Simulation summary

DFT (r2SCAN) predicts that Si: silicon with 1 C added and 3 Si removed, in charge state −2, structure caa1a2 has a relative energy (starting structure = 0) of -2.01 eV.